{"compound": "MgHfAs2", "space_group": "P-3m1", "system": "interstitial H", "method": "r2SCAN", "interstitial hydrogen binding energy [eV]": -1.02, "partial atomic volume of a single added H atom [Å³]": 0.6, "change in total magnetic moment of the cell on adding one H atom [Bohr magnetons]": 0.00}
{"compound": "Ir₃Os₁₂La₄As₄₉", "space_group": "R-3", "system": "Hᵢ center", "method": "r2SCAN", "interstitial hydrogen binding energy [eV]": -1.27, "partial atomic volume of a single added H atom [Å³]": 4.6}
{"compound": "Mo₃BaTe₃", "space_group": "P6₃/m", "system": "Hᵢ center", "method": "r²SCAN+rVV10", "interstitial hydrogen binding energy [eV]": -0.32, "partial atomic volume of a single added H atom [Å³]": 5.0, "change in total magnetic moment of the cell on adding one H atom [Bohr magnetons]": 0.00}
{"compound": "NaLa4Pd15", "space_group": "R-3m", "system": "interstitial H", "method": "r2SCAN", "interstitial hydrogen binding energy [eV]": 0.66, "partial atomic volume of a single added H atom [Å³]": 2.0, "change in total magnetic moment of the cell on adding one H atom [Bohr magnetons]": -0.87}
{"compound": "Fe3Ge", "space_group": "Pm-3m", "system": "interstitial H", "method": "r2SCAN", "interstitial hydrogen binding energy [eV]": -0.12, "partial atomic volume of a single added H atom [Å³]": 2.8, "change in total magnetic moment of the cell on adding one H atom [Bohr magnetons]": 0.45, "net magnetic moment reduction caused by one added H atom [Bohr magnetons]": -0.45}
{"compound": "β-GaNi", "system": "Hᵢ center", "method": "r2SCAN", "interstitial hydrogen binding energy [eV]": -1.04, "partial atomic volume of a single added H atom [Å³]": 4.0, "change in total magnetic moment of the cell on adding one H atom [Bohr magnetons]": 0.00}
{"compound": "Co₉LaSi₄", "space_group": "I4/mcm", "system": "Hᵢ center", "method": "r2SCAN", "interstitial hydrogen binding energy [eV]": 0.20, "partial atomic volume of a single added H atom [Å³]": 2.8, "change in total magnetic moment of the cell on adding one H atom [Bohr magnetons]": 0.66, "net magnetic moment reduction caused by one added H atom [Bohr magnetons]": -0.66}
{"compound": "Pt₄U₂CaBa", "space_group": "P2/c", "system": "Hᵢ center", "method": "r2SCAN", "interstitial hydrogen binding energy [eV]": 0.51, "partial atomic volume of a single added H atom [Å³]": 5.8, "change in total magnetic moment of the cell on adding one H atom [Bohr magnetons]": 0.03}
{"compound": "AlTaB₄", "space_group": "P6/mmm", "system": "Hᵢ center", "method": "r2SCAN", "remark": "in a cell of 18 atoms", "interstitial hydrogen binding energy [eV]": -1.94, "partial atomic volume of a single added H atom [Å³]": 3.9}
{"compound": "pyrite-type PdAs₂", "system": "Hᵢ center", "method": "r²SCAN+rVV10", "interstitial hydrogen binding energy [eV]": -0.95, "partial atomic volume of a single added H atom [Å³]": 8.3, "change in total magnetic moment of the cell on adding one H atom [Bohr magnetons]": 0.00}
{"compound": "TaMgN₂", "space_group": "I4₁/amd", "system": "Hᵢ center", "method": "r2SCAN", "interstitial hydrogen binding energy [eV]": -1.85, "partial atomic volume of a single added H atom [Å³]": 4.3, "change in total magnetic moment of the cell on adding one H atom [Bohr magnetons]": 0.00}
{"compound": "ZrGeSb", "space_group": "P4/nmm", "system": "Hᵢ center", "method": "r2SCAN", "interstitial hydrogen binding energy [eV]": -0.32, "partial atomic volume of a single added H atom [Å³]": 2.8, "change in total magnetic moment of the cell on adding one H atom [Bohr magnetons]": 0.00}
{"compound": "Zr₃N₂", "space_group": "R-3c", "system": "Hᵢ center", "method": "r2SCAN", "interstitial hydrogen binding energy [eV]": 0.74, "partial atomic volume of a single added H atom [Å³]": 0.2, "change in total magnetic moment of the cell on adding one H atom [Bohr magnetons]": 0.00}
{"compound": "NaLiCdTe2", "space_group": "Cmc21", "system": "interstitial H", "method": "r²SCAN+rVV10", "interstitial hydrogen binding energy [eV]": -1.60, "partial atomic volume of a single added H atom [Å³]": 7.9, "change in total magnetic moment of the cell on adding one H atom [Bohr magnetons]": 1}
{"compound": "Ga₂Ni₁₅FeSb₂", "space_group": "R-3m", "system": "Hᵢ center", "method": "r2SCAN", "interstitial hydrogen binding energy [eV]": 0.34, "partial atomic volume of a single added H atom [Å³]": 1.7, "change in total magnetic moment of the cell on adding one H atom [Bohr magnetons]": -1.04, "net magnetic moment reduction caused by one added H atom [Bohr magnetons]": 1.04}
{"compound": "Zr₂₁Mg₆C₂₆", "space_group": "Fm-3m", "system": "Hᵢ center", "method": "r2SCAN", "interstitial hydrogen binding energy [eV]": 0.44, "partial atomic volume of a single added H atom [Å³]": 2.6, "change in total magnetic moment of the cell on adding one H atom [Bohr magnetons]": 0.00}
{"compound": "Ti₂HfN₃", "space_group": "C2/m", "system": "Hᵢ center", "method": "r2SCAN", "interstitial hydrogen binding energy [eV]": -1.90, "partial atomic volume of a single added H atom [Å³]": 3.0}
{"compound": "Ti7B4C5", "space_group": "R-3m", "system": "interstitial H", "method": "r2SCAN", "remark": "in a cell of 48 atoms", "interstitial hydrogen binding energy [eV]": -0.89, "partial atomic volume of a single added H atom [Å³]": 2.6}
{"compound": "Ta₄SbAs₃", "space_group": "Pmm2", "system": "Hᵢ center", "method": "r²SCAN+rVV10", "remark": "in a cell of 16 atoms", "interstitial hydrogen binding energy [eV]": 0.19, "partial atomic volume of a single added H atom [Å³]": 1.8}
{"compound": "Pt₁₈Ti₄Sc₅", "space_group": "F-43m", "system": "Hᵢ center", "method": "r2SCAN", "remark": "in a cell of 27 atoms", "interstitial hydrogen binding energy [eV]": 1.18, "partial atomic volume of a single added H atom [Å³]": 1.6}
{"compound": "Ni4B3", "space_group": "C2/c", "system": "interstitial H", "method": "r2SCAN", "interstitial hydrogen binding energy [eV]": -0.56, "partial atomic volume of a single added H atom [Å³]": 1.8, "change in total magnetic moment of the cell on adding one H atom [Bohr magnetons]": 0.00}
{"compound": "TaTi₂CN₂", "space_group": "Pmmn", "system": "Hᵢ center", "method": "r2SCAN", "interstitial hydrogen binding energy [eV]": -1.99, "partial atomic volume of a single added H atom [Å³]": 3.1, "change in total magnetic moment of the cell on adding one H atom [Bohr magnetons]": 0.00}
{"compound": "Ba6Y6RhPd24Zn8", "space_group": "R3m", "system": "interstitial H", "method": "r2SCAN", "interstitial hydrogen binding energy [eV]": 0.63, "partial atomic volume of a single added H atom [Å³]": -4.2, "change in total magnetic moment of the cell on adding one H atom [Bohr magnetons]": 0.00}
{"compound": "Ti₉N₁₀", "space_group": "P-4", "system": "Hᵢ center", "method": "r2SCAN", "interstitial hydrogen binding energy [eV]": 0.94, "partial atomic volume of a single added H atom [Å³]": -0.5, "change in total magnetic moment of the cell on adding one H atom [Bohr magnetons]": 0.00}